DFT results

r²SCAN+rVV10 predicts that AlEt3 adsorbed on amorphous HfO2 with 6.7 OH per nm² (coverage 0.84 × 10¹⁴ cm⁻², molecular state) (remark: one small patch, and a learned potential made the glass) has a length of the shortest adsorbate-to-surface Al-O bond of 1.89 angstrom and a largest change in d(Al–C) from the free to the adsorbed molecule of 0.041 angstrom.
r²SCAN+rVV10 predicts that AlMe3 adsorbed on α-cristobalite SiO2(101) with 2.4 OSiMe3 and 2.4 OH per nm² (coverage 0.61 × 10¹⁴ cm⁻², molecular state) (remark: distant slab atoms move, so it may depend on the cell's size; one of several forms of this termination) has a length of the shortest adsorbate-to-surface Al-O bond of 2.01 angstrom and a largest change in d(Al–C) from the free to the adsorbed molecule of 0.033 angstrom.
rev-vdW-DF2 gives AlCl3 on O-terminated TiN(111), with 1 ML O in the next-layer N sites and 1/3 of the O atoms capped by H (coverage 1.08 × 10¹⁴ cm⁻², molecular state) (remark: an idealized termination) a length of the shortest adsorbate-to-surface Al-O bond of 1.82 angstrom.
r²SCAN+rVV10 predicts that [AlMe2Cl]2 adsorbed on hydroxylated α-Al2O3(0001), with 15.3 bridging OH per nm² (coverage 0.73 × 10¹⁴ cm⁻², molecular state) (remark: partly dissociated, with a bond stretched by over 18%) has a length of the shortest adsorbate-to-surface Al-O bond of 1.89 angstrom, a min. d(H···Cl), H-bond with surface O-H as the donor of 2.19 angstrom, a largest change in d(Al–Cl) from the free to the adsorbed molecule of 3.457 angstrom and a largest change in d(Al–C) from the free to the adsorbed molecule of 0.046 angstrom.